| Formula | Symmetry | System | Functional | Remark | Result |
|---|---|---|---|---|---|
| Zn | P63/mmc | cleavage on the (11-20) plane, cut between atomic planes 1.30 Å apart | r²SCAN | not checked against measurements | unrelaxed work of separation (both surfaces combined) 2.63 J/m2; theoretical cohesive strength for rigid-block separation 16.6 GPa; separation δ at maximum traction 0.56 Å; rigid decohesion energy per bond crossing the cleavage plane 0.30 eV |
| cubic InP | F-43m | cleavage along the (100) plane, fracture surfaces ending in P and In layers respectively, originally 1.48 Å apart | r2SCAN+rVV10 on r2SCAN geometries | not checked against measurements; may depend on the slab's thickness | unrelaxed work of separation (both surfaces combined) 3.85 J/m2 |
| orthorhombic HfSi₂ | Cmcm | cleavage along the (100) plane, C49 structure, axes c < a < b, cut through an atomic plane whose atoms are split between the two faces, 1 Hf + 1 Si per cell outermost on one face and 1 Hf + 3 Si per cell on the other | PBEsol on rescaled r2SCAN geometries | not checked against measurements; may be of another magnetic state; this cut was chosen for its relaxed work, and a flat one may break fewer bonds | unrelaxed work of separation (both surfaces combined) 4.65 J/m2; σ_max of the rigid traction–separation curve (estimated at the r²SCAN peak position) 27.9 GPa |
| tetragonal Bi₂O₂Se | I4/mmm | cleavage along the (001) plane, anti-ThCr2Si2-type structure, cut between atomic planes 1.81 Å apart, with Se outermost on one side and Bi on the other | r²SCAN | not checked against measurements; may depend on the slab's thickness | unrelaxed work of separation (both surfaces combined) 3.12 J/m2; rigid decohesion energy per bond crossing the cleavage plane 0.74 eV |